Computed values

HSE06+D3(BJ) predicts that an isolated sheet of USb2O6 [C2/m, #12] (1-layer) has an electron affinity χ of 3.20 eV.
MS-PBEl gives the (010) HgPbBaO2Br2 surface [Cm, #8] (film thickness 10.3 Å) an electron affinity χ of 2.14 eV.
N12 gives the (100) Hg2MgS3 surface [Cmc21, #36] (film thickness 12.3 Å) an electron affinity χ of 4.27 eV.
HSE06 hybrid DFT predicts that a (010) film of BeZnTe2 (about 8 Å thick ({11-20} on the underlying hexagonal axes), with Se for the outermost Te) has an electron affinity χ of 2.88 eV.
mBEEF predicts that the (110) surface of Hg2SeTe [Pmn21] (12.0 Å film) (remark: doubtful: the cells may differ in a second way, such as a distortion that only some of them made, so their differences needn't come from the stated change) has an electron affinity χ of 4.43 eV.
HISS gives the (110) Ga2InSb3 surface [Cmc21, #36] (film thickness 8.6 Å) an electron affinity χ of 3.62 eV.
GAM gives the (100) AuKCl2 surface [C2/m, #12] (film thickness 4.1 Å) an electron affinity χ of 2.39 eV.
HSE06 hybrid DFT gives the (010) Al3InAs3Sb surface [Cm, #8] (film thickness 10.4 Å) an electron affinity χ of 4.18 eV.
DFT (PBEsol) predicts that the (010) BiSn2SbSe5 surface [Cm, #8] (film thickness 11.7 Å) has an electron affinity χ of 3.95 eV.
optPBE-vdW gives an isolated sheet of Zn2CdSe3 [P21/m, #11] (2L) an electron affinity χ of 4.40 eV.
rVV10 predicts that an isolated sheet of In2Te5(II) (2L) has an electron affinity χ of 4.30 eV.
HSE06+D3 gives an isolated sheet of InClBr2 [C2, #5] (3L) an electron affinity χ of 4.07 eV.